Computed values

bixbyite In2O3 [No. 206], Mg–Mo defect pair (Mg_In–Mo_In), charge +1, spin 1/2, on the In site with 6 O at a mean 2.18 Å and the In site with 6 O at a mean 2.19 Å, about C1 symmetry, nucleus: In with 6 O at 2.10 to 2.39 Å, 3.39 Å from the atom with the most spin by HSE06 (remark: rough, as it's sensitive to the k-mesh; the isotropic part lacks core polarization) → Fermi contact hyperfine parameter a of ¹¹⁵In 57.7 MHz, axial component of the ¹¹⁵In hyperfine tensor, (A∥ − a_iso)/2 0.89 MHz
gaseous PMe2(OiPr), name: isopropoxydimethylphosphine by binary-encounter-Bethe (BEB) theory on Hartree-Fock orbitals with an ωB97M-V threshold (remark: not checked against measurements) → kiz (Maxwellian, Te = 2 eV) 5e-16 m³/s, kiz (Maxwellian, Te = 3 eV) 3.6e-15 m³/s, kiz (Maxwellian, Te = 5 eV) 2.3e-14 m³/s, kiz (Maxwellian, Te = 10 eV) 1.2e-13 m³/s
Rh(111) (clean), band of the symmetric Rh-Si stretch of SiH bonded to Cl and two Rh (mixed with the Si-Cl stretch of Cl bonded to Rh and Si; one mode per cell) at the reacting site before the step SiH2Cl* → SiH2* + Cl* (earlier: SiH2Cl2 dissociates at its bond to Cl), supercell cross-section 1.0 nm² by r²SCAN+rVV10 → average bond length for the stretching mode 2.278 Å, axial component of the bond's Cartesian interatomic force constant 9.1 eV/Å², portion of the band attributable to the stated motion 53 %
HfO4Zr [No. 7], Sc–W defect pair (Sc_Hf–W_Hf), polar orthorhombic phase, Hf and Zr in alternate (001) planes, charge 0, spin 1/2, about C1 symmetry, nucleus: Hf with 7 O at 2.03 to 2.26 Å, 3.8 Å from the atom with the most spin by DD-PBE0 on HSE06 geometries (remark: hardly checked against measurements for such a metal; the isotropic part lacks core polarization) → A_iso(¹⁷⁷Hf) 3.04 MHz, axial part (A∥ − A_iso)/2 of the ¹⁷⁷Hf hyperfine tensor 0.32 MHz
a single O adatom on monolayer 1T-PtS2 by r²SCAN+rVV10 → distance to the closest S atom at the energetically most favorable site 1.47 Å, adatom height at the lowest-energy site, relative to the outermost atom of the clean surface 1.36 Å, Bader charge at the lowest-energy site -1.21 e, abs(ms) of the adatom from Hirshfeld partitioning, lowest-energy adsorption site 0.00 μB
beta-Ga2O3 [No. 12], Zr–vacancy defect pair (Zr_Ga–Va_Ga), Ga sites: CN = 4 to O, d_avg = 1.84 Å, and CN = 4 to O, d_avg = 1.84 Å, M = 2 μB (q = 0), 1 μB (q = -1) by DD-r²SCAN (remark: it has rearranged away from the named sites; one charge is never the lowest (negative U); the host also self-traps holes; such values missed their lab check) → photoluminescence linewidth at 0 K for recombination of a valence-band hole with the defect in charge state -1 0.58 eV
amorphous mixed oxide of indium, gallium and zinc in the atomic proportions 1:3:6, Ga atom (with a share of the trapped electrons; neighbours O at 1.86, 1.87 and 1.88 Å; nearest metal Zn at 2.58 Å; 1.71 Å from the defect) at an O vacancy with one H 2.9 Å away (charge -1; as H on metal; the missing O was bonded to 1 Ga and 3 Zn; the metals nearest to the vacant site are Zn at 1.7 Å, Ga at 1.7 Å, Zn at 1.7 Å, Zn at 2.6 Å and Zn at 2.9 Å) by r2SCAN (remark: such values missed their lab check; a learned potential made the glass; metals trap two of the electrons, and in HSE06 such forms are almost never as stable as charge +1) → C_Q(⁷¹Ga) -7.5 MHz, electric field gradient asymmetry parameter 0.54
Sc-doped antipolar orthorhombic Pbca HfO2 with 6.25% Sc on the cation sites and 1.56% charge-compensating O vacancies on the O sites, Hf30Sc2O63 SQS supercell, one configuration, matched to the polar phase's (111) plane at -1% biaxial strain, own lowest-energy orientation by r2SCAN (remark: not checked against measurements) → energy relative to the polar orthorhombic Pca2_1 film -16.6 meV per formula unit